{"compound": "La3Si2O8F", "space_group": "C2/c, monoclinic", "method": "r2SCAN meta-GGA", "one-dimensional rms displacement of La atoms at 298 K [Å]": 0.076, "one-dimensional rms displacement of Si atoms at 298 K [Å]": 0.070, "one-dimensional rms displacement of O atoms at 298 K [Å]": 0.091, "one-dimensional rms displacement of F atoms at 298 K [Å]": 0.124}
{"compound": "Mn4Al3", "space_group": "C2/m, monoclinic", "method": "r2SCAN meta-GGA", "one-dimensional rms displacement of Mn atoms at 298 K [Å]": 0.080, "one-dimensional rms displacement of Al atoms at 298 K [Å]": 0.082}
{"compound": "CaMg2Ti2O7", "space_group": "Cmc2_1, orthorhombic", "method": "r2SCAN meta-GGA", "one-dimensional rms displacement of Ca atoms at 298 K [Å]": 0.078, "one-dimensional rms displacement of Mg atoms at 298 K [Å]": 0.080, "one-dimensional rms displacement of Ti atoms at 298 K [Å]": 0.066, "one-dimensional rms displacement of O atoms at 298 K [Å]": 0.075}
{"compound": "AlZr3N2", "space_group": "P6_3/mmc, hexagonal", "method": "r2SCAN meta-GGA", "one-dimensional rms displacement of Al atoms at 298 K [Å]": 0.094, "one-dimensional rms displacement of Zr atoms at 298 K [Å]": 0.056, "one-dimensional rms displacement of N atoms at 298 K [Å]": 0.063}
{"compound": "CaBi2Te4", "space_group": "R-3m, rhombohedral", "method": "r²SCAN+rVV10", "one-dimensional rms displacement of Ca atoms at 298 K [Å]": 0.110, "one-dimensional rms displacement of Bi atoms at 298 K [Å]": 0.118, "one-dimensional rms displacement of Te atoms at 298 K [Å]": 0.107}
{"compound": "Tb3CuSnS7", "space_group": "P6_3, hexagonal", "method": "r2SCAN meta-GGA", "one-dimensional rms displacement of Tb atoms at 298 K [Å]": 0.098, "one-dimensional rms displacement of Cu atoms at 298 K [Å]": 0.125, "one-dimensional rms displacement of Sn atoms at 298 K [Å]": 0.092, "one-dimensional rms displacement of S atoms at 298 K [Å]": 0.096}
{"compound": "Ti4V2O9", "space_group": "Cc, monoclinic", "method": "r²SCAN+U", "one-dimensional rms displacement of Ti atoms at 298 K [Å]": 0.064, "one-dimensional rms displacement of V atoms at 298 K [Å]": 0.062, "one-dimensional rms displacement of O atoms at 298 K [Å]": 0.073}
{"compound": "Rb2PbThSe4", "space_group": "P2/m, monoclinic", "method": "r²SCAN+rVV10", "one-dimensional rms displacement of Rb atoms at 298 K [Å]": 0.138, "one-dimensional rms displacement of Pb atoms at 298 K [Å]": 0.122, "one-dimensional rms displacement of Th atoms at 298 K [Å]": 0.091, "one-dimensional rms displacement of Se atoms at 298 K [Å]": 0.106}
{"compound": "BaYCuTe3", "space_group": "Cmcm", "method": "r²SCAN+rVV10", "one-dimensional rms displacement of Ba atoms at 298 K [Å]": 0.121, "one-dimensional rms displacement of Y atoms at 298 K [Å]": 0.104, "one-dimensional rms displacement of Cu atoms at 298 K [Å]": 0.140, "one-dimensional rms displacement of Te atoms at 298 K [Å]": 0.103}
{"compound": "Magnéli phase V5O9", "method": "r²SCAN+U", "one-dimensional rms displacement of V atoms at 298 K [Å]": 0.063, "one-dimensional rms displacement of O atoms at 298 K [Å]": 0.074}
{"compound": "BiRhO3", "space_group": "R3c, rhombohedral", "method": "r2SCAN meta-GGA", "one-dimensional rms displacement of Bi atoms at 298 K [Å]": 0.075, "one-dimensional rms displacement of Rh atoms at 298 K [Å]": 0.059, "one-dimensional rms displacement of O atoms at 298 K [Å]": 0.081}
{"compound": "ZrGeSe3S", "space_group": "Cmc2_1, orthorhombic", "method": "r²SCAN+rVV10", "one-dimensional rms displacement of Zr atoms at 298 K [Å]": 0.089, "one-dimensional rms displacement of Ge atoms at 298 K [Å]": 0.100, "one-dimensional rms displacement of Se atoms at 298 K [Å]": 0.103, "one-dimensional rms displacement of S atoms at 298 K [Å]": 0.112}